Calculated properties

With optB86b-vdW, we obtain for a bilayer of WSSe (Se-W-S from the bottom) on WSSe (S-W-Se from the bottom) midway between AbA BaB and AbA CbC stacking (stacking written from the bottom layer up, anion sites capitalized) (remark: not checked against measurements; sensitive to the choice of valence shells) an energy relative to AbA BaB stacking of 26.42 meV per unit cell and an interlayer distance between facing atomic planes of 3.379 Å.
With HSE06-D3(BJ) on r2SCAN+rVV10 geometries, we obtain for a bilayer of MoSSe (Se-Mo-S from the bottom) on MoSSe (S-Mo-Se from the bottom) in AbA AcA stacking (stacking written from the bottom layer up, anion sites capitalized) (remark: not checked against measurements; sensitive to the layer spacing, which this method didn't relax) an energy relative to AbA BaB stacking of 126.11 meV per unit cell.
Calculations on a bilayer of WSSe (Se-W-S from the bottom) on MoSSe (Se-Mo-S from the bottom) midway between AbA BaB and AbA CbC stacking (site letters run upward, cations lowercase and anions uppercase, layers constrained to equal in-plane lattice constants) with optB86b-vdW (remark: not checked against measurements; sensitive to the choice of valence shells) yield an energy relative to AbA BaB stacking of 22.83 meV per unit cell and an interlayer distance between facing atomic planes of 3.250 Å.
Calculations on a bilayer of WSSe (Se-W-S from the bottom) on MoSe2 in AbA AcA stacking (site letters run upward, cations lowercase and anions uppercase, layers constrained to equal in-plane lattice constants) with optB86b-vdW (remark: not checked against measurements; sensitive to the choice of valence shells) yield an energy relative to AbA BaB stacking of 71.41 meV per unit cell and an interlayer distance between facing atomic planes of 3.768 Å.